Computed values

Q: What does r2SCAN meta-GGA give for Mn substituting for Cu in CuI2O6 (P21) (1 in 4)?
A: The net spin moment of the cell is 7.971 μB and the largest spin moment on one atom is 4.285 μB.

Q: What does vdW-DF2 give for Al substituting for Mo (site 2 of 2) in WMoS4 (R3m) (16.7% Al) (remark: doubtful)?
A: The net spin moment of the cell is 0.219 μB and the largest spin moment on one atom is 0.072 μB.

Task: estimate the r2SCAN meta-GGA result for Mo substituting for vanadium (Mo_V) in Rb2CuVS4 (Fddd, orthorhombic) (1 in 4).
Answer: net spin moment of the cell 1 μB and largest spin moment on one atom 0.614 μB

Task: estimate the vdW-DF-C09 result for neutral interstitial K (K_i) in KGeF3 (P2_1/m, monoclinic) (30-atom cell).
Answer: net spin moment of the cell 0.999 μB and largest spin moment on one atom 0.179 μB

Task: estimate the HSE06 hybrid DFT result for a neutral missing P atom (V_P) (site 2 of 3) in Al7P3As3Sb (Imm2, orthorhombic) (28-atom cell) (remark: doubtful).
Answer: net spin moment of the cell 0.000 μB and largest spin moment on one atom 0.048 μB

Task: estimate the vdW-DF-C09 result for Ti substituting for Sc (Ti_Sc) in ScGaAlN3 (P3m1, trigonal) (1 in 4) (remark: doubtful).
Answer: net spin moment of the cell 0.072 μB and largest spin moment on one atom 0.040 μB

Task: estimate the r2SCAN+D3(BJ)-ATM result for a neutral Cl vacancy in CuH3NCl (I213) (48-atom cell).
Answer: net spin moment of the cell 1 μB and largest spin moment on one atom 0.129 μB

Task: estimate the DFT (PBEsol) result for a neutral Ne interstitial in BaCrSeO6 (C2) (27-atom cell).
Answer: net spin moment of the cell 6 μB and largest spin moment on one atom 1.818 μB

Q: What does DFT (PBEsol) give for Pb substituting for Bi (Pb_Bi) in BaSrBiSbO6 (R3, rhombohedral) (1 in 4) (remark: doubtful)?
A: The net spin moment of the cell is 0.408 μB and the largest spin moment on one atom is 0.067 μB.

Q: What does HSE06 hybrid DFT give for the neutral He interstitial (He_i) in Cs2MoBr6 (Fm-3m, cubic) (36-atom cell)?
A: The net spin moment of the cell is 8 μB and the largest spin moment on one atom is 1.771 μB.

Q: What does DFT-LDA give for a neutral missing Zn atom (V_Zn) in YZnGeN3 (Cc, monoclinic) (36-atom cell)?
A: The net spin moment of the cell is 2 μB and the largest spin moment on one atom is 0.426 μB.

Task: estimate the r2SCAN+D3(BJ) result for Sr substituting for Zr (Sr_Zr) in lakargiite (CaZrO3) (1 in 8).
Answer: net spin moment of the cell 2 μB and largest spin moment on one atom 0.581 μB

Task: estimate the DFT (PBEsol) result for Si substituting for O in cubic antiperovskite Ca3GeO (Pm-3m) (1 in 8) (remark: doubtful: the moment doesn't fit the electron count, so bands are partly filled on this k-mesh).
Answer: net spin moment of the cell 0.994 μB and largest spin moment on one atom 0.225 μB

Task: estimate the r2SCAN+D3(BJ)-ATM result for Br substituting for S (Br_S) (next to 2 Te and 1 Zr) in a sheet of ZrTeS4 (1 in 48).
Answer: net spin moment of the cell 1 μB and largest spin moment on one atom 0.173 μB

Q: What does r2SCAN meta-GGA give for Se substituting for I (4-fold site) in BaI2 (P31m) (1 in 18)?
A: The net spin moment of the cell is 0.995 μB and the largest spin moment on one atom is 0.424 μB.

Q: What does r2SCAN+rVV10 give for Mg substituting for Sn (Mg_Sn) in cubic BaSnO3 (Pm-3m, cubic) (1 in 8)?
A: The net spin moment of the cell is 1.984 μB and the largest spin moment on one atom is 0.195 μB.

Task: estimate the r2SCAN0 result for S substituting for F (S_F) in RaMoF6 (R-3m, rhombohedral) (1 in 18).
Answer: net spin moment of the cell 5 μB and largest spin moment on one atom 1.266 μB

Q: What does r2SCAN+rVV10 give for Mn substituting for Cu (Mn_Cu) (site 1 of 2) in Cu3PS4 (Pmn2_1, orthorhombic) (1 in 12)?
A: The net spin moment of the cell is 4 μB and the largest spin moment on one atom is 3.844 μB.

Q: What does r2SCAN meta-GGA give for Mn substituting for Zn (site 3 of 3) in 6H-ZnS (P63mc) (1 in 18)?
A: The net spin moment of the cell is 5 μB and the largest spin moment on one atom is 4.321 μB.

Q: What does vdW-DF2 give for a neutral missing In atom (V_In) (site 4 of 6) in In6AlAs2Sb5 (Cm, monoclinic) (42-atom cell) (remark: doubtful)?
A: The net spin moment of the cell is 0.466 μB and the largest spin moment on one atom is 0.079 μB.

Task: estimate the r2SCAN+rVV10 result for Sb substituting for Se (site 2 of 2) in Mg2SeTe (Cm) (1 in 12).
Answer: net spin moment of the cell 1 μB and largest spin moment on one atom 0.360 μB

Task: estimate the r2SCAN meta-GGA result for a neutral missing U atom (V_U) in UPdCu4 (F-43m, cubic) (24-atom cell) (remark: doubtful: the moment doesn't fit the electron count, so bands are partly filled on this k-mesh).
Answer: net spin moment of the cell 8.146 μB and largest spin moment on one atom 2.164 μB

Q: What does DFT-LDA give for Sn substituting for In (Sn_In) (4-fold site) in ordered In1.5Al0.5Se3 (Cm, monoclinic) (1 in 12) (remark: doubtful)?
A: The net spin moment of the cell is 0.325 μB and the largest spin moment on one atom is 0.062 μB.

Q: What does r2SCAN+rVV10 give for Fe substituting for Zn (Fe_Zn) in ZnGeO3 ilmenite (1 in 8) (remark: doubtful: the run may have ended in a false, metastable or unconverged electronic or spin state)?
A: The net spin moment of the cell is 4.074 μB.